NF3 adsorbate on the clean (110) surface of molybdenum (coverage 0.89 × 10¹⁴ cm⁻², molecular state) was studied in r2SCAN+rVV10 (remark: at best metastable, as a reacted form is lower in r2SCAN+rVV10), where its net Bader charge of the adsorbate equals -0.20 e and its ΔΦ equals -0.16 eV. Within r2SCAN+rVV10, pyridine adsorbed on α-quartz SiO2(0001) with 9.7 geminal silanols per nm² (coverage 0.70 per nm², intact) is found to have a net Bader charge of the adsorbate of 0.09 e and a ΔE_vac on adsorption of -0.72 eV. Within rev-vdW-DF2, cyclo[C(C(C)(CH2))CH(O)CC(C)CHCH]* on Ru(0001) is found to have a net Bader charge of the adsorbate of -1.95 e, a work-function difference between the surface with and without the adsorbate, one adsorbate per 1.59 nm² of -0.40 eV and a largest harmonic frequency of the adsorbed species of 3102 cm^-1. ZrI4 bound to hydroxylated α-Al2O3(0001), areal density of bridging OH 15.3/nm² (coverage 0.73 × 10¹⁴ cm⁻², molecular state) was studied in r2SCAN+rVV10, where its net Bader charge of the adsorbate equals -0.02 e and its ΔE_vac on adsorption equals 2.07 eV. Ti(NMe2)4 adsorbed on Ir(111), with a quarter layer of O in fcc hollows (2×2) (coverage 0.98 × 10¹⁴ cm⁻², molecular state) was studied in r2SCAN+rVV10 (remark: partly dissociated, with a bond stretched by over 18%), where its net Bader charge of the adsorbate equals 0.52 e and its ΔΦ equals -1.84 eV. Within rev-vdW-DF2, O3 adsorbed on a (111) rhodium surface already carrying 1.3 acetylacetonate groups per square nanometer (1.57 nm² cell, acac: acetylacetonate) (remark: an adsorbed state may be short-lived; only a state on top of the layer, and a chemisorbed one may have been missed; it may split as it lands) is found to have a net Bader charge of the adsorbate of -0.35 e, a Δφ on adsorption of 0.75 eV and a largest harmonic frequency of the adsorbed species of 1065 cm^-1. Within r2SCAN+rVV10, NH2 adsorbed on fluorinated monoclinic HfO2(001), with 7.6 bridging F per nm² (coverage 0.95 per nm², intact) (remark: one of several forms of this termination; the surface is metastable, as it has a lower form) is found to have a net Bader charge of the adsorbate of 0.06 e, a ΔE_vac on adsorption of -0.74 eV and an absolute value of the Hirshfeld magnetic moment on the adsorbate of 0.92 μB. InMe2(OiPr) adsorbed on bare Cu(111) (coverage 0.67 × 10¹⁴ cm⁻², molecular state) was studied in r2SCAN+rVV10 (remark: at best metastable, as a reacted form is lower in r2SCAN+rVV10), where its net Bader charge of the adsorbate equals -0.24 e and its ΔΦ equals -0.49 eV. Within rev-vdW-DF2, C2H4* on Al/Ni-terminated NiAl(110) precovered with 6.4 Al(CH3)/nm² (cell cross-section 0.94 nm^2) is found to have a net Bader charge of the adsorbate of 0.00 e, a Δφ on adsorption of -0.01 eV and a largest harmonic frequency of the adsorbed species of 3136 cm^-1. Within rev-vdW-DF2, MoO(NH2)Cl3(ads) on β-Mo2N(001) (Mo/N-term.) is found to have a net Bader charge of the adsorbate of -1.40 e, a work-function difference between the surface with and without the adsorbate, one adsorbate per 1.08 nm² of 1.18 eV and a largest harmonic frequency of the adsorbed species of 3426 cm^-1. Within r2SCAN+rVV10, MoO2Cl2 on (1×1)-H/Co(0001), H at fcc sites (coverage 1.19 × 10¹⁴ cm⁻², molecular state) is found to have a net Bader charge of the adsorbate of -0.06 e, a ΔΦ of 0.27 eV and an absolute value of the Hirshfeld magnetic moment on the adsorbate of 0.00 μB. AsH3 adsorbed on Si(100)-(2×1), with one Cl on each dimer atom (coverage 0.85 per nm², intact) was studied in r2SCAN+rVV10, where its net Bader charge of the adsorbate equals 0.01 e and its ΔE_vac on adsorption equals 0.00 eV.